Computed values

Within PBEsol, Ca₂Ir₄ZnSi₃ (#115) is found to have an elastic stiffness coefficient c33 of 232.8 GPa, an elastic stiffness coefficient c44 of 48.57 GPa, a ν (Hill average) of 0.345, a vL (polycrystal) of 4.887 km/s, a transverse sound velocity vt of the polycrystalline aggregate of 2.378 km/s and a Debye temperature from elastic constants of 311.4 K.
Within PET-OMat-S (machine-learned potential), CoPtNi₂Si₄ (#107) is found to have an E_form of -0.3 eV/atom.
Within MS-PBEl, Ba₂NiSi₃ (#189) is found to have a calculated band-gap energy of 0.0 eV.
When NdGaO3 (perovskite, Pnma) is measured, a = 3.851 Å (pseudocubic one-formula cell, on the paper's own axes). When unstrained NdGaO3 (orthorhombic, Pnma) is measured, the density is 7.57 g/cm³ (single crystal). Within PBEsol, orthorhombic NdGaO₃ ((001) in-plane biaxial strain of +3%) is found to have a unit cell dimension a of 5.674 Å, a unit-cell parameter b of 7.896 Å, a cell length c of 5.255 Å, a density of 7.391 g/cm^3, an average nearest-neighbor distance ⟨dNN⟩ of 2.054 Å and a minimum first-shell distance around Nd of 2.331 Å.
Within PBEsol, K2NiF4-type Rb₂NiF₄ (ferromagnetic alignment) is found to have a volume of 16 Å³ per atom.
Within HSE03, CaPdAuGa₂ (#119) (pressure: 2.5 GPa) is found to have a near-Fermi-level density of states (DOS, window half-width ≈ 0.2 eV) of 0.382 states/eV per atom.
As measured, Y2WO6 (P21/m) has a density of 6630 kg/m³. Within r²SCAN, Y2WO6 (C2/m) is found to have a unit cell dimension a of 15.88 Å, a unit-cell parameter b of 3.750 Å, a cell length c of 8.182 Å, a density of 6.438 g/cm^3, an average nearest-neighbor distance ⟨dNN⟩ of 2.025 Å and a lattice parameter β (conventional cell) of 104.3 degrees.
ZrTe₅ (#63) ((001) in-plane biaxial strain of -3%) was studied in r2SCAN+D3(BJ), where its strain energy Es equals 11.56 meV atom⁻¹ and its mean biaxial stress (tension positive) equals -1.942 GPa.